Simulation summary

- α-quartz GeO2 (space group P3121), N on O's site, charge 0, spin 1/2, about C1 symmetry, nucleus: Ge with 3 O at 1.74 to 1.75 Å and 1 N at 1.82 Å, 1.82 Å from the atom with the most spin, mean of 2 alike: r2SCAN on HSE06 geometries ⁷³Ge quadrupolar coupling constant 17.6 MHz, local spin population from Voronoi analysis -0.001 electrons
- sapphire (alumina), $\mathrm{Ge_{Al}}$–$\mathrm{H_{i}}$, charge -1, spin 1/2, about C3 symmetry, nucleus: Ge with 1 H at 1.48 Å and 3 O at 1.95 Å, part of the defect and with the most spin: HSE06 ⁷³Ge quadrupolar coupling constant 122 MHz, asymmetry of the EFG tensor 0.00, local spin population from Voronoi analysis 0.471 electrons, atomic s spin population ρ$_{s}$ (PAW sphere) 0.320 electrons, integrated p spin density inside the atomic PAW sphere 0.148 electrons, N$_{d}$↑ − N$_{d}$↓ in the atom's PAW sphere -0.002 electrons
- α-quartz SiO2 (space group P3221), C on O's site next to Ge on Si's site, charge 0, spin 1, about C1 symmetry, nucleus: Ge with 3 O at 1.73 to 1.74 Å and 1 C at 1.85 Å, part of the defect, 1.85 Å from the atom with the most spin: DD-PBE0 on HSE06 geometries ⁷³Ge quadrupolar coupling constant 40.3 MHz, local spin population from Voronoi analysis 0.034 electrons
- beta-silicon nitride (space group No. 176), $\mathrm{Ge_{Si}}$–$\mathrm{V_{Si}}$, charge -1, spin 1/2, about C1 symmetry, nucleus: Ge with 4 N at 1.80 to 1.87 Å, part of the defect, 3.73 Å from the atom with the most spin: HSE06 ⁷³Ge quadrupolar coupling constant -42.9 MHz, asymmetry of the EFG tensor 0.59, local spin population from Voronoi analysis 0.000 electrons